DFT results

| Crystal | Space group | Functional | Remark | Energy of mixing from HfO2 and SnO2 in the P42/nmc structure [meV/atom] |
|---|---|---|---|---|
| Hf₃SnO₈ | I4̄2m | optB86b-vdW | doubtful: the cell and its end members may not have kept one structure | -8.330 |